## Ag_2 adsorbed on 4H-SiC(0001) precovered with 1 ML of H (one atop each topmost Si), minimum-energy configuration found, non-reacted with the surface
PBEsol results
remark: the same calculation in r2SCAN+rVV10 missed its lab check
cluster binding energy per atom vs. separated adatoms on the surface (positive = bound): 0.88 eV
detachment energy of one atom to an isolated adatom: 1.76 eV
formation energy per atom relative to the bulk metal: 1.81 eV
energy released per atom on forming the adsorbed cluster from free gas-phase atoms (positive if exothermic): 1.28 eV

## Au2 cluster adsorbed on monolayer MoS2, minimum-energy configuration found, non-reacted with the surface
PBEsol results
remark: the same calculation in r2SCAN+rVV10 missed its lab check
cluster binding energy per atom vs. separated adatoms on the surface (positive = bound): 1.03 eV
detachment energy of one atom to an isolated adatom: 2.06 eV
formation energy per atom relative to the bulk metal: 1.72 eV
energy released per atom on forming the adsorbed cluster from free gas-phase atoms (positive if exothermic): 2.02 eV

## Cu_6 on clean monoclinic ZrO2(-111), minimum-energy configuration found, non-reacted with the surface
rev-vdW-DF2 results
remark: the same calculation in r2SCAN+rVV10 missed its lab check
cluster binding energy per atom vs. separated adatoms on the surface (positive = bound): 1.27 eV
detachment energy of one atom to an isolated adatom: 1.87 eV
formation energy per atom relative to the bulk metal: 1.09 eV
energy released per atom on forming the adsorbed cluster from free gas-phase atoms (positive if exothermic): 2.51 eV
dissociation energy into adsorbed 4-atom and 2-atom clusters: 1.33 eV
dissociation energy into adsorbed 3-atom and 3-atom clusters: 2.29 eV

## supported Ti_5 cluster on 1L HfS2 (1T polytype), minimum-energy configuration found, non-reacted with the surface
r²SCAN+rVV10 results
remark: this method missed its lab check
cluster binding energy per atom vs. separated adatoms on the surface (positive = bound): -0.20 eV
detachment energy of one atom to an isolated adatom: 0.13 eV
formation energy per atom relative to the bulk metal: 0.93 eV
energy released per atom on forming the adsorbed cluster from free gas-phase atoms (positive if exothermic): 3.94 eV
dissociation energy into adsorbed 3-atom and 2-atom clusters: -0.45 eV